With LDA, we obtain for the monoclinic ordered Sn0.5Ge0.25Si0.25(010) surface (space group P21/m) (4.3 Å thick hydrogen-passivated film) (remark: doubtful: it includes the strain energy of another functional's geometry) a surface energy relative to the bulk and H2 molecules of 0.314 J/m².
With PET-MAD-S 1.6 (machine-learned potential), we obtain for the orthorhombic ordered Sn0.25Ge0.75(110) surface (space group Pmm2) (7.1 Å thick hydrogen-passivated film) a surface energy relative to the bulk and H2 molecules of 0.562 J/m².